Calculated properties

r2SCAN+rVV10 predicts that the reaction AsH2C(CH3)3(g) → AsHC(CH3)3* + H* (dissociative adsorption) at two bonded surface atoms (bare Si and bare Si) on hydrogen-passivated silicon (110) surface outside the reaction site (surface cell area 1.25 nm²) (remark: this method missed its lab check on barriers) has an activation barrier (from the adsorbed state) of 0.53 eV, a transition-state energy (relative to the separated reactants) of -0.72 eV and a reverse barrier of 1.61 eV.

RPBE//r2SCAN+rVV10 gives the etch step CCl4(g) → CCl3 (near the surface, with no covalent bond to it) + Cl (on 1 Al), where the CCl3 is held as a cation (CCl4 breaking its C-Cl bond) on bare (0001) surface of α-Al$_{2}$O$_{3}$ (surface unit cell of 1.37 nm²) (remark: not checked against measurements) an activation barrier (from the adsorbed state) of 0.42 eV, a transition-state energy (relative to the separated reactants) of 0.53 eV and an overall barrier (largest rise from any state to a later one) of 0.53 eV.